DFT results

CoNaO4Ti(01-1) surface (P-1, no. 2) (ISPIN = 1) was studied in r²SCAN, where its surface energy σ equals 1.07 J m-2.

Ge2S6Sr7(331) surface (Fmm2, no. 42) was studied in r²SCAN, where its surface energy σ equals 0.47 J m-2.

Within r²SCAN, the (311) surface of Pb2HfO6 (P2/c) is found to have a surface energy σ of 1.08 J m-2.

Within r²SCAN, the (110) surface of B2AsP (Cmmm) is found to have a surface energy σ of 1.02 J m-2.